[DD-r²SCAN + one-dimensional multiphonon theory with HSE06 coupling] monoclinic HfO2 [No. 14], N_O-N_O pair, on O bonded to 3 Hf at 2.08 Å on average and O bonded to 3 Hf at 2.08 Å on average, magnetization 1 μB per cell at charge +1 and 0 μB per cell at charge 0 (remark: it has rearranged away from the named sites; one charge is never the lowest (negative U); other routes probably dominate; such values missed their lab check badly, and real capture can be far faster): direct multiphonon electron capture cross-section at 300 K, charge state +1 = 1.6e-24 cm²
[ωB97X-D3(BJ)] gas-phase silylation Ni(Me-amd)2 + SiH4 → Ni(Me-amd)(SiH3) + HMe-amd, HMe-amd: N,N'-dimethylacetamidine, Me-amd: N,N'-dimethylacetamidinate: Ni–N bond distance (reacting bond, first reactant) = 1.92 Å, MBO(Ni–N) for the reacting bond in the first reactant = 1.21, q_Hirshfeld(Ni) in the first reactant = 0.18 e, r(H-Si) for the reacting bond of reactant 2 = 1.48 Å, MBO(H–Si) for the reacting bond in the second reactant = 0.96
[rev-vdW-DF2] Q³ α-cristobalite SiO2(101) surface (4.9 SiOH nm⁻²), band of the O-H stretch of OH bonded to Si (one mode per cell) at the reacting site before the step O-SiMe3* + ZrCp(NMe2)3 → O-Zr(C5H5)(NMe2)2* + SiMe3(NMe2) (earlier: SiMe3(NMe2) binds at O-H and loses NMe2 as HNMe2), supercell cross-section 1.6 nm²: mean length of the bonds involved in the stretch = 0.974 Å
[harmonic transition-state theory on r²SCAN+rVV10//rev-vdW-DF2] reaction Co(acac)3* → Co(CH3C(O)CHC(CH2)O)(acac)2* + H* on Co/Si-terminated CoSi(100) precovered with 10.2 H per nm², 1.56 nm² cell, acac: acetylacetonate (remark: the same calculation in rev-vdW-DF2 missed its lab check on clean surfaces' barriers; the slab's lower magnetic state isn't used; may be too fast, as any rise to the separated fragments isn't counted): log10 of the forward rate constant in s⁻¹ at 200 °C = 2.2, log10 of the forward rate constant in s⁻¹ at 300 °C = 3.5, log10 of the forward rate constant in s⁻¹ at 400 °C = 4.4, log10 of the reactive sticking probability at 300 °C, assuming no blocking by the layer = -9.2
[r²SCAN on r²SCAN+rVV10 geometries] beta-Si3N4 (10-10) (clean surface), intact adsorbed Hf(NMe2)4, surface coverage 0.76 nm⁻² (remark: at best metastable, as a reacted form is lower; a bond of the surface opens): vacuum level with the adsorbate relative to that of the adsorbate-free surface = -2.36 eV
[HSE06-D3(BJ)//r²SCAN+rVV10] Si(110), with one H on each top Si atom, etch step (*Si)(*SiH)2Si• + PF5(g) → (*Si)(*SiH)2SiF + PF4(g) (the dangling bond taking F from PF5), 1.25 nm² cell (remark: its k-points omit Γ, so the gap may be too wide): E_LUMO − E_vac of the slab (after the step, any gaseous product desorbed) = -3.18 eV
[DD-r²SCAN] c-In2O3, Ti_In-V_In pair, on In bonded to 6 O at 2.18 Å on average and In bonded to 6 O at 2.19 Å on average, magnetization 2 μB per cell at charge +2 and 1 μB per cell at charge +1 (remark: the same atoms are lower as another defect; such barriers missed their lab check, and real ones can be far lower): classical electron trapping barrier from configuration-coordinate potential energy curves, defect charge +2 before capture = 0.33 eV, non-radiative electron-capture barrier by Marcus theory, starting from charge state +2 = 0.38 eV
[ωB97X-D3(BJ)] reactant complex of the gas-phase abstraction Ti(N(CH3)2)2Cl2 + OH → Ti(CH3NCH2)(N(CH3)2)Cl2 + H2O, spin doublet: ΔS with respect to the free reactants at 298 K and 1 bar = -140.2 J/(mol K), r(Ti–O) for the extra bond linking the two reactants = 1.82 Å, MBO of the extra Ti–O bond between the two reactants = 1.15, sum of Hirshfeld atomic charges Σq over the fragment from reactant 1 = 0.17 e, net spin population on the first reactant fragment = 0.99
[PBE0-D3(BJ)/SMD//B3LYP-D4] aqueous oxidation of the Si-Sb bond of SiH2(OH)-SbH2 (a cluster model of antimony-doped silicon) by H2O2 with HF, 3 extra explicit H2O, preassociated etchant at 1 mol/L, concerted oxidation (remark: this method missed its lab check; the change with temperature is unreliable): base-10 logarithm of the per-bond Eyring rate in s⁻¹ at 80 °C and a pre-associated etchant concentration of 1 mol L⁻¹ = -0.7
[PBEsol ΔSCF on r²SCAN+rVV10 geometries] clean Ru(0001) surface, N atom (in C2H6N; bonded to 2 C, and to 2 Ru of the surface) of reacted Ta(NMe2)5 (split into C8H24N4Ta (on Ru) and C2H6N (on Ru)), surface coverage 0.99 nm⁻² (remark: not checked against measurements; other products may be lower): core-level N 1s binding-energy shift (relative to N bonded to 2 C and Ta in gaseous Ta(NMe2)5, a mean over 5 such atoms, after adding the adsorbate-free surface's work function) = 0.88 eV
[HSE06] wurtzite AlN [No. 186], B_Al-N_i pair, charge +1, spin 1, about Cs symmetry, nucleus: Al with 4 N at 1.84 to 2.02 Å, 2.02 Å from the atom with the most spin (remark: the ground state is unsure): quadrupole coupling constant CQ(²⁷Al) = 19.0 MHz, nuclear quadrupole coupling asymmetry η = 0.21, integrated spin magnetization in the atom's Voronoi volume = 0.021 electrons, s-orbital spin population in the atom's PAW sphere = 0.001 electrons, p-orbital spin population in the atom's PAW sphere = 0.003 electrons, atomic d spin population ρd (PAW sphere) = 0.008 electrons
[optB86b-vdW] a bilayer of GaSe-type Ga2SSe (S-Ga-Ga-Se from the bottom) on HfS2 in AbC CaaC stacking, sites lettered from the bottom, anions in capitals, strained to a common lattice (remark: not checked against measurements): electrostatic potential offset between vacuum plateaus (top minus bottom) = 357.3 mV
[ωB97M-V/SMD//B3LYP-D4 with 12 explicit outer waters] aqueous-phase [Ge(C7H4O3)(OH)3]−, trigonal bipyramidal, singlet, ligand bound by 1 carboxyl O and 1 phenolic O; ligand, in any protonation state: salicylate: combined IAO charge of all outer-sphere H2O molecules = -0.26 e
[HISS] β-Ga2O3 [No. 12], S_O-V_Ga pair, 4 O around the Ga site (mean 1.84 Å) and 3 Ga around the O site (mean 1.87 Å), M = 0 μ_B for charge +3, 1 μ_B for charge +2 (remark: it has rearranged away from the named sites; the same atoms are lower as another defect; one charge is never the lowest (negative U); such values missed their lab check): lattice relaxation energy in charge state +3, starting from the relaxed structure of charge state +2 = 1.76 eV, Huang–Rhys factor in charge state +3, starting from the geometry of charge state +2 = 88, effective vibrational quantum ħΩ at charge +3 along the generalized coordinate Q between charge states +3 and +2 = 17 meV, effective vibrational quantum ħΩ at charge +2 along the generalized coordinate Q between charge states +3 and +2 = 23 meV
[HSE06] alpha-Al2O3 [No. 167], point defect Ta_i, charge +1, spin 1, about S6 symmetry, nucleus: O with 4 Al at 1.87 to 2.23 Å and 1 Ta at 2.15 Å, 2.15 Å from the atom with the most spin, mean of 6 alike: oxygen-17 hyperfine interaction tensor eigenvalue closest to zero = 0.36 MHz, ¹⁷O HFC principal value Aii (second largest in magnitude) = -3.36 MHz, largest-magnitude principal value of the ¹⁷O hyperfine tensor = 5.99 MHz, core-polarization contribution to the ¹⁷O isotropic hyperfine coupling constant = 2.13 MHz
[rev-vdW-DF2] Si2Cl6 adsorbed on silicon-terminated CoSi2(111) after deposition of 16.1 at./nm² of silicon, cell cross-section 1.12 nm^2 (remark: this method missed its lab check on clean surfaces): adsorption energy, with more negative values meaning stronger binding = -0.48 eV, ΔΔE_ads vs. clean surface (positive = weaker binding) = 0.02 eV